Calculated properties

IGZO (InGaZnO4) (P2/m), pair made of the O self-interstitial and an Al substitutional on Zn, Ga and Zn ordered in rows, charge +1, C1 symmetry, local vibrational mode: the 3rd highest of 4 | r2SCAN (remark: its lab check passed, but had no case like this; may lie within the host's longitudinal optical band) | change in harmonic vibrational frequency upon ¹⁸O labeling of the ¹⁶O atom of the defect -5.9 cm⁻¹
a-SiO2 (4.1 OH/nm²), bis(ethylcyclopentadienyl)ruthenium adsorbed on a full inhibitor layer of butylphosphonic acid (bound by BuPO3H2 + OH* → PC4H10O3* + H2O; 3.4 per nm²), surface cell area 1.45 nm² | transition-state theory on ωB97M-V//r2SCAN+rVV10 (remark: not checked against measurements; one patch of a glass that a learned potential made; the slab has a lower form; with estimated vibrations) | activation energy for molecular desorption from the Arrhenius equation at 250 °C 0.75 eV | log10 of the molecular desorption rate constant in s⁻¹ at 150 °C 9.3 | log10 of the molecular desorption rate constant in s⁻¹ at 250 °C 11.0 | log10 of the molecular desorption rate constant in s⁻¹ at 350 °C 12.1
the gas-phase dissociation BCl3(OH2) → BCl2(OH2) + Cl | CCSD(T)//ωB97X-D3(BJ) (remark: not checked against measurements) | 0 K bond dissociation energy 4.95 eV
the reaction PF2* → PF* + F* on Ru/Si-terminated CsCl-type RuSi(110) | r2SCAN+rVV10//rev-vdW-DF2 (remark: not checked against measurements) | reaction energy E_rxn, non-interacting separate adsorbates 0.22 eV
bare Si(100), with buckled dimers (p(2×2)), C atom (in C2H5O; bonded to 2 H, O and C) of reacted Si(OEt)4 (split into C6H15O3Si (on Si) and C2H5O (on Si)), coverage 0.85 per nm² | HSE06 ΔSCF on r2SCAN+rVV10 geometries (remark: its lab check passed, but had no case like this; other products may be lower) | binding energy E_b of the carbon 1s level with respect to the vacuum level of the surface without adsorbates (calibrated to one measured line) 291.61 eV
gaseous ZnMeF, name: fluoro(methyl)zinc | r2SCAN-D4//ωB97X-D3(BJ) (remark: this method's mean absolute error is over its lab check's limit) | IP_vert 11.23 eV
amorphous In-Ga-Zn oxide (In:Ga:Zn = 4:2:3), O atom (bonded to 2 In and 1 Ga; 2.54 Å from the defect) at an O vacancy holding one H (charge -1; as H on metal; the missing O was bonded to 1 In, 1 Ga and 1 Zn; nearest metals Ga at 1.4 Å, In at 1.8 Å, Zn at 2.2 Å, In at 3.2 Å and Zn at 3.3 Å) | LAK on r2SCAN geometries (remark: such values missed their lab check; a learned potential made the glass; it may ionize in a larger cell; metals trap two of the electrons, and in HSE06 such forms are almost never as stable as charge +1) | C_Q (e²qQ/h) of ¹⁷O 5.59 MHz
third transition state in the aqueous cleavage of the Si-O bond of Si(OH)F2-OSi(OH)3 (a cluster model of SiO2) by HF2⁻ with NH4⁺, 3 further explicit waters, etchant at 1 mol/L, its parts already together, associative path; at this point: H transfer | B3LYP-D4/C-PCM | internuclear distance of the scissile Si–O bond to the leaving group 1.871 Å | imaginary frequency magnitude 553 cm⁻¹
amorphous In-Ga-Zn oxide (In:Ga:Zn = 3:1:2), Zn atom (bonded to 4 O; 2.70 Å from the defect) at interstitial H (charge -1; as a hydroxyl; nearest metals In at 2.4 Å, In at 2.5 Å, Ga at 2.6 Å, Zn at 2.7 Å and Zn at 2.8 Å) | r2SCAN (remark: such values missed their lab check; a learned potential made the glass; metals trap two of the electrons, and in HSE06 such forms are almost never as stable as charge +1; the sign means little, as η is near 1) | ⁶⁷Zn NMR quadrupolar coupling parameter C_Q 19.3 MHz | quadrupolar asymmetry parameter η_Q 0.96
aqueous cleavage of the Si-Si bond of SiH3-SiH3 (a cluster model of silicon) by HF with H3O⁺, 3 extra explicit H2O, [preassociated etchant] = 1 M, direct route, no adduct | r2SCAN-D4/SMD//B3LYP-D4 (remark: this method missed its lab check) | Gibbs free energy of association of the separated reactants into the reactant complex at 25 °C 30.1 kJ mol⁻¹ | transition-state free energy relative to infinitely separated reactants at 25 °C (Si–F bond forms as Si–Si bond breaks, with 3 H transfers) 133.5 kJ mol⁻¹ | G(product complex) − G(separated reactants) at 25 °C -40.8 kJ mol⁻¹
acetylacetone (enol) adsorbed on fluorinated wurtzite ZnO(10-10), with 11.9 F per nm², non-dissociative adsorption, θ = 0.75 nm⁻² | r2SCAN+rVV10 (remark: the surface is metastable, as it has a lower form; at best metastable, as a reacted form is lower in r2SCAN+rVV10; a bond of the surface opens) | net Bader charge of the adsorbate 0.11 e | ΔE_vac on adsorption -1.52 eV
4H-SiC(0001), with one H on each top Si atom, etch step (*C)2SiH2 + H(g) → (*C)SiH3 + *C• (H• breaking the Si-C back bond, from the Si side; once the site has reacted with 1 H2), 0.98 nm² cell | r2SCAN+rVV10 (remark: this method missed its lab check on barriers; a lower path may exist; on the hexagonally stacked one of this polytype's two terraces; semilocal DFT tends to lower or remove radicals' barriers) | energy barrier from the adsorbed reactants to the transition state 0.10 eV | E_TS (relative to separated reactants) 0.02 eV | overall activation energy (maximum energy increase from any state to any subsequent state) 0.10 eV
Hf-doped BaTiO3 perovskite (5 Hf replacing Ti per 8 f.u.), one quasi-random cell, stress-free, space group Amm2, pseudocubic axes a ≤ b ≤ c | r2SCAN+rVV10 (remark: not checked against measurements; includes local shifts around the defects) | mean Ti polar displacement ⟨u_a⟩ 0.000 Å | average Ti polar off-centering along b 0.107 Å | average polar displacement of Ti along c 0.107 Å
amorphous In-Ga-Zn oxide (In:Ga:Zn = 1:1:2), O atom (neighbours Ga at 1.86 Å (which has 4 O), Zn at 1.99 Å (4 O), In at 2.17 Å (4 O), Zn at 2.21 Å (5 O); 3.74 Å from the defect) at an O vacancy (charge 0; the missing O was bonded to 2 In and 2 Zn; nearest metals Zn at 1.7 Å, In at 1.8 Å, In at 2.5 Å, Zn at 2.6 Å and Zn at 3.5 Å) | LAK ΔSCF on r2SCAN geometries (remark: not checked against measurements; a learned potential made the glass) | O 1s BE shift vs. mean O BE of the defect-free film -0.33 eV
polar orthorhombic (Pca21) HfO2 with Ca on 3.12% of the cation sites and Nb on 6.25% of the cation sites, stress-free, one quasi-random Hf29Nb2CaO64 cell | LDA | ε_r^S (static, mean) 22.0 | ε_a at fixed strain (static, long axis) 19.9 | ε_22^S (static) 24.6 | ε_c at fixed strain (static, polar axis) 21.6
isolated neutral Ni–As diatomic system, lowest electronic state found, classical scattering, repulsive part of the potential, Ni projectile on a stationary As target, lab-frame energy | scalar-relativistic r2SCAN (remark: not checked against measurements) | nuclear stopping power per unit atomic number density at 178 eV 312 eV Å² | nuclear stopping power per unit atomic number density at 535 eV 604 eV Å² | nuclear stopping power per unit atomic number density at 1783 eV 1100 eV Å² | nuclear stopping power per unit atomic number density at 5350 eV 1660 eV Å²
amorphous oxide with a metal composition of In:Ga:Zn = 10:1:1, O atom (bonded to 3 In; 2.55 Å from the defect) at an O vacancy (charge +2; the missing O was bonded to 3 In; nearest metals In at 2.3 Å, In at 2.3 Å, In at 2.5 Å, In at 3.1 Å and In at 3.2 Å) | HSE06 on r2SCAN geometries (remark: such values missed their lab check; a learned potential made the glass) | C_Q (e²qQ/h) of ¹⁷O 5.14 MHz
iodine incorporated at one Si lattice site 3.0 Å beneath the NiSi2(111) surface (Si-terminated) | rev-vdW-DF2 (remark: this method missed its lab check on pure metals; a whole plane shifted sideways, so it may depend on the slab's size) | incorporation energy of I in place of Si (I supplied by gaseous HI minus ½ H2, displaced atom going to crystalline Si) 3.65 eV | energy change on moving the impurity to this site from an equivalent site 4.6 Å below the surface -0.09 eV
SiO2/GaN stack with interfaces on the polar GaN faces, N atom (bonded to 4 Ga at 1.92 to 1.98 Å; 0.7 Å into the GaN from the interface at the N face (000-1) of GaN) in a stack | r2SCAN ΔSCF on HSE06 geometries (remark: atoms' shifts narrowly missed their lab check; one small model of the interface) | ΔE_B(N 1s) referenced to the average line position inside the GaN -0.03 eV
zeta-niobium pentoxide, Ru interstitial | r2SCAN with HSE06 band edges (remark: a lower state may be missing; a further charge may be stable; the carriers may be the host's own; a charge may not be stable) | highest thermodynamically stable charge state 6 e
gaseous Cu(vtms), name: (vinyltrimethylsilane)copper | binary-encounter-Bethe (BEB) theory on Hartree-Fock orbitals with an ωB97M-V threshold (remark: not checked against measurements; Hartree-Fock's electronic state may differ from DFT's) | total electron ionization cross section at 50 eV 17.6 Å² | total electron ionization cross section at 70 eV 18.7 Å² | total electron ionization cross section at 100 eV 18.4 Å² | total electron ionization cross section at 200 eV 15.2 Å² | total electron ionization cross section at 500 eV 9.36 Å² | total electron ionization cross section at 1000 eV 5.84 Å²
Si dangling bond back-bonded to three Si atoms near the HfSiO4/Si(001) interface, 0.5 Å into the Si from interface 2, the lower (001) face of Si against HfSiO4, total charge 0, reaction: Si• + H2 → Si-H + H | r2SCAN+rVV10 (remark: one path at one site in one model; the released atom ends up bonded, not free; an end point may not be fully relaxed; the same calculation in HSE06 missed its lab check) | initial-state energy, E_IS, with the lone neutral dangling bond and H2 in the gas phase as the energy zero -0.02 eV | ΔE(∞), reactants and products each at infinite separation 1.17 eV
tantalum nitride (TaN) (P-6m2), Al randomly substituted for Ta, concentration 6% on the tantalum sublattice, 2.9 per 100 sites overall, frozen ions, orientationally averaged | LDA + Kubo-Greenwood on PBEsol geometries (remark: not checked against measurements; over 15% unsure, as the sampled cells differ; unreliable and perhaps mostly an artifact, as the method gives even the perfect crystal a sizable resistivity; the host has few or slow carriers, so it may be off severalfold) | residual resistivity ρ_0 401 micro-ohm cm | residual resistivity per unit defect concentration 140 μΩ cm per % of sites
the reaction Al(CH3CH(CH2)CH3)3Cl* → Al(CH3CH(CH2)CH3)3* + Cl* on Al/Ni-terminated NiAl(110) | RPBE//rev-vdW-DF2 | forward activation barrier from the adsorbed reactant 0.09 eV
reaction Cu(dmap)2* → Cu(CH3N(CH3)CH2C(CH3)O)(dmap)* + H* on Al-terminated θ-CuAl2(001) precovered with 3.8 CH3 per nm², 1.83 nm² cell, dmap: 1-dimethylamino-2-propoxide | r2SCAN+rVV10//rev-vdW-DF2 (remark: the same calculation in rev-vdW-DF2 missed its lab check on clean surfaces' barriers; the barrier may be too high, as the path starts above the reactants' lowest state; the surface itself rearranges; the layer rearranges into a higher form than its reference, and a lower one may exist; the search may have missed a lower arrangement of the layer) | TS energy vs. gas-phase reactant -3.01 eV
β-Si3N4 (P63/m), interstitial Si, charge +2, atom: N with 4 Si at 1.79 to 2.06 Å, 2.1 Å from the defect | HSE06 ΔSCF on r2SCAN geometries (remark: such values missed their lab check) | nitrogen 1s core-electron binding energy minus its value at the same site in the defect-free lattice 2.08 eV | N 1s core-level shift with respect to the site-averaged pristine bulk value 2.18 eV
gaseous BH2CH3 | ωB97X-D3(BJ) | electric dipole magnitude 0.71 D
aqueous [MoO2(C2H3O2)(C2H4O2)(OH)(H2O)], octahedral, singlet, ligand bound by 2 carboxyl O, protonated at carboxyl O; ligand, in any protonation state: acetate | ωB97M-V/SMD//B3LYP-D4 with 12 explicit outer waters | total intrinsic atomic orbital (IAO) charge on the outer waters 0.07 e
elementary step CCCC_ad → 2 C2_ad on Al-terminated RuAl(100) | r2SCAN+rVV10//rev-vdW-DF2 (remark: not checked against measurements) | reaction energy E_rxn, non-interacting separate adsorbates -0.27 eV
F-for-O substitution in amorphous In-Ga oxide with 1 In to every 2 Ga, at an O site with original Ga–O bond lengths of 1.86, 1.87 and 2.06 Å, E_F at the CBM, referenced to ½F2 and ½O2 | HSE06 (remark: a learned potential made the glass; not checked against measurements; one site in one model; includes a lasting rearrangement of the glass) | formation energy in charge state -1 1.25 eV
transition state of the gas-phase protolysis Ni(CH2CHCH2)Cp + N2H4 → Ni(CH2CHCH2)(NH2NH) + CpH, singlet PES | ωB97X-D3(BJ) | imaginary frequency magnitude 584 cm⁻¹ | net Hirshfeld charge on the first reactant moiety 0.07 e
a-GaZnO (Ga:Zn = 5:1), O atom (bonded to 3 Ga; 3.38 Å from the defect) at interstitial H (charge +1; as a hydroxyl; nearest metals Ga at 2.4 Å, Zn at 2.4 Å, Ga at 2.6 Å, Ga at 3.1 Å and Ga at 3.2 Å) | r2SCAN (remark: such values missed their lab check; a learned potential made the glass) | C_Q (e²qQ/h) of ¹⁷O 5.68 MHz | quadrupolar asymmetry parameter η_Q 0.58